Computed values

With r²SCAN-D4//ωB97X-D3(BJ), we obtain for the gas-phase dissociative electron attachment e⁻ + CuCp(CNMe) → Cu(CNMe) + Cp⁻ (CNMe: methyl isocyanide) (remark: not checked against measurements) an Eth (thermochemical, 0 K) of 2.10 eV.
With r²SCAN+rVV10, we obtain for antipolar Pbca-HfO₂ with 12.5% Si on the cation sublattice and sequential dopant filling of adjacent (010) cation planes (indexed in the polar cell) (stress-free, Hf28Si4O64 cell) (remark: not checked against measurements; the monoclinic phase is strongly distorted) an energy relative to the monoclinic phase of 123.4 meV per formula unit.
Calculations on N segregant at the coincidence interface between Cu(111) and β-Si₃N₄(0001) (most stable site, one solute atom per 0.50 nm², matched at 9:1 surface cells, rotated by 0°, Si3N4 strained by -0.3% and -0.3%) with DFT-r2SCAN (remark: an idealized interface, with no sites tried inside the Si3N4) yield a shortest N–Si interatomic distance involving the solute of 1.74 Å, a shortest N–Cu interatomic distance involving the solute of 1.94 Å, a Bader charge on the N solute atom of -1.66 e and a site volume of the N solute from Voronoi tessellation of 9.3 Å³.
With r²SCAN ΔSCF on r²SCAN+rVV10 geometries, we obtain for a Si atom (in C6H15O3Si; bonded to 3 O, and to Ru of the surface) of reacted Si(OEt)4 (split into C6H15O3Si (on Al and Ru) and C2H5O (on Al and Ru)) on bare RuAl(110) surface (coverage 1.00 per nm²) (remark: its lab check passed, but had no case like this; other products may be lower) a Si 2p3/2 BE (vs. EF, one-point calibration to experiment) of 101.33 eV.
Calculations on the Rb–Ru pair (neutral atoms, isolated) (lowest electronic state found, spin-unrestricted) with scalar-relativistic LDA (remark: unlike r2SCAN's) yield a 2M_S at R = 0.35 Å of 3 and a 2M_S at R = 2.2 Å of 1.
Calculations on an interstitially incorporated N₂ molecule in amorphous indium-gallium oxide (In:Ga molar ratio of 1:5) (at a site beside a void where it rests at charge 0 as an N2 molecule, with N bonded to no metal, and N bonded to no metal, Fermi level at the conduction band minimum, against N2 gas) with DD-PBE0 (remark: a learned potential made the glass; not checked against measurements; without dispersion; one site in one model) yield a formation energy at charge 0 of 0.80 eV.
With ωB97M-V//ωB97X-D3(BJ), we obtain for the reaction HfClBr₂(g) → HfBr₂(g) + Cl(g) (remark: not checked against measurements; spin-contaminated) a BDE at 0 K of 5.05 eV.
Calculations on 1,3-dimethylimidazol-2-ylidene adsorbed on amorphous SiO2 with 2.1 OSiMe3 and 2.1 OH per nm² (coverage 0.69 per nm², reacted: C5H9N2 (with H from the surface, unbound)) with ωB97M-V//r²SCAN+rVV10 (remark: not checked against measurements; one small patch, and a learned potential made the glass; the surface is metastable, as it has a lower form; other products may be lower) yield an energy change on reactive adsorption of the gas-phase molecule (negative if exothermic) of -1.61 eV.
With HSE06 on r²SCAN+rVV10 geometries, we obtain for P21/c Hf₀.₅Zr₀.₅O₂ co-doped with 6.25% Al and 3.12% Si on the cation sublattice, charge-compensated by vacancies on 1.56% of O sites (stress-free, one quasi-random Zr15Hf14Al2SiO63 cell) (remark: not checked against measurements; the polar phase is strongly distorted) a highest occupied level relative to that of the polar Pca2_1 phase, aligned at the anions of 0.08 eV and a CBM relative to the polar Pca21 phase's CBM, anion-aligned of 0.29 eV.
Calculations on a C atom (bonded to 2 H, C and Ru) of intact adsorbed RuCpEt(CO)2 on Mo(110)-(2×1) with 0.5 ML of O in threefold hollow sites (coverage 0.89 per nm²) with RPBE ΔSCF on r²SCAN+rVV10 geometries (remark: not checked against measurements) yield a core-level C 1s binding-energy shift (relative to C bonded to 2 H, C and Ru in gaseous RuCpEt(CO)2, after adding the adsorbate-free surface's work function) of -1.12 eV.
Calculations on gaseous c-Si5H10 (name: cyclopentasilane) with B2GP-PLYP-D3(BJ)//ωB97X-D3(BJ) yield an IE_v of 9.31 eV, an adiabatic IE of 8.71 eV and an EA_ad of 0.16 eV.
Calculations on the gas-phase reaction TiF4 → TiF3 + F with ωB97M-V//PBE0-D3(BJ) yield an enthalpy of reaction at 298 K of 541.7 kJ/mol.
With r²SCAN+rVV10, we obtain for atomic H adsorbed on fluorinated MgO(111), with 13.1 bridging F per nm² (coverage 1.09 per nm²) (remark: not checked against measurements) an E_slab+ads − E_slab − E_ads,free of -0.05 eV and an energy of adsorption from half an isolated H₂ molecule of 2.29 eV.
With rev-vdW-DF2//r²SCAN+rVV10, we obtain for tricarbonyl(trimethylenemethane)ruthenium adsorbed on a full inhibitor layer of bis(dimethylamino)dimethylsilane (bound by SiMe2(NMe2)2 + H* → SiC4H12N* + C2H7N; 1.9 per nm²), less one molecule per cell, on disordered RuO2 layer on Ru(0001), with 3.8 OH per nm² (a model of ruthenium's native oxide) (1.57 nm² cell) (remark: not checked against measurements; its electronic state is in doubt; one patch of a glass that a learned potential made) an energy of molecular adsorption, with negative values meaning bound of -0.68 eV.
Calculations on a Zn atom (bonded to 4 O; to 3 O without the defect; 2.18 Å from the defect) at an O vacancy (charge +2; the missing O was bonded to 1 Ga and 2 Zn; nearest metals Zn at 2.2 Å, Ga at 2.3 Å, Zn at 2.5 Å, Zn at 3.1 Å and Ga at 3.7 Å) in InGaZnO₄ (amorphous, low density, 5.53 g/cm³) with DFT-r2SCAN (remark: not checked against measurements; a learned potential made the glass; without the cell's charged background, about 0.2 eV higher per unit of positive charge; with the core hole its sign may differ) yield an initial-state zinc 1s core-electron binding energy minus its mean value in the film without defects of 0.76 eV and a defect-induced initial-state shift in the Zn 1s binding energy of the same atom of 0.69 eV.
Calculations on the Mg–Ar pair (neutral atoms, isolated) (lowest electronic state found, head-on collision, by centre-of-mass energy) with scalar-relativistic LDA (remark: not checked against measurements) yield a classical turning point at 1000 eV of 0.408 Å and a classical turning point at 3000 eV of 0.2463 Å.
Calculations on SiMe3(NHSiMe3) adsorbed on fluorinated monoclinic HfO2(001), with 7.6 bridging F per nm² (coverage 0.95 per nm², intact) with r²SCAN+rVV10 (remark: one of several forms of this termination; the surface is metastable, as it has a lower form) yield a min. d(C–Hf), adsorbate C to surface Hf of 2.85 Å and a largest adsorption-induced change in Si-C bond length of 0.022 Å.
With PBE0-D3(BJ)//ωB97X-D3(BJ), we obtain for the gas-phase oxidative-addition pathway from Co(CO)₃ + N₂H₄ to Co(NH₂)₂(CO)₃ (remark: the same calculation in ωB97M-V missed its lab check on transition metals' reaction enthalpies) a ΔH_rxn at 298 K of -51.3 kJ/mol.
Calculations on the P_Si-Hᵢ associate in beta-silicon nitride (charge +1, spin 1/2, about C1 symmetry, nucleus: H with 5 N at 2.41 to 2.75 Å and 3 Si at 2.66 to 2.70 Å, part of the defect and with the most spin) with r²SCAN on HSE06 geometries (remark: this charge is never the stable one) yield an isotropic hyperfine constant a of the ¹H nucleus of 1377 MHz, a ¹H anisotropic hyperfine constant b (A∥ = a + 2b) of 1.13 MHz and a Voronoi atomic spin population ρ of 0.795 electrons.
Calculations on As₂Ni₂Sr (I4/mmm) (r2SCAN structure) with PBEsol + Boltzmann transport with a constant mean free path (remark: the same calculation in r2SCAN missed its lab check; so anisotropic that a polycrystal's value can lie far from the mean) yield an ordinary RH (B ∥ a, B → 0, 295 K) of 0.292 ×10⁻¹⁰ m³/C, a weak-field ordinary Hall constant at 295 K for a c-axis field (positive if hole-like) of -0.128 ×10⁻¹⁰ m³/C and a 295 K ordinary Hall coeff. (low field, avg. over directions, − for electrons, + for holes) of 0.152 ×10⁻¹⁰ m³/C.
Calculations on the reaction Si3H8(g) → SiH(SiH3)2* + H* (dissociative adsorption) at two top atoms that surface each other across a trough (bare Si and bare Si) on otherwise hydrogen-terminated Si(110) surface (1.25 nm² cell) with r²SCAN+rVV10 yield a zero-point vibrational contribution to ΔE_ads in the pre-reaction state of -0.02 eV and a ΔZPE of reaction (separated reactants → product) of 0.02 eV.
Calculations on gaseous Ti(C5Me5)(OtBu)3 with PBE0-D3(BJ) yield a min. d(Ti-C) (central atom–ligand) of 2.402 Å, a maximum Ti-C distance between the central atom and its ligands of 2.418 Å, a r(Ti-O) between the central atom and the ligand of 1.810 Å, an intrinsic atomic orbital (IAO) charge of the central Ti atom of 1.43 e and a QTAIM charge on the central Ti of 2.20 e.
Calculations on C_i near the SiO₂/4H-SiC interface, polar (0001) and (000-1) faces (4.2 Å into the 4H-SiC from interface 1, the Si face, (0001), of 4H-SiC against SiO2, bonded to 1 C + 2 Si at charge +2, bonded to 1 C + 3 Si at charge -2) with DFT-r2SCAN (remark: one site in one model; a lower state of another sort isn't counted; its depth differs with its charge; the same calculation in HSE06 missed its lab check) yield a (0/-1) charge transition level above the VBM of 4H-SiC of 2.22 eV.
With RPBE//r²SCAN+rVV10, we obtain for the reaction SiH3* → SiH3(g) (desorption of a radical) at a surface Si atom at a step's edge on bilayer-stepped 4H-SiC(000-1), otherwise H-saturated (a neighbouring Si bears H, 2.62 nm² cell) (remark: not checked against measurements) an energy of desorption of 2.50 eV.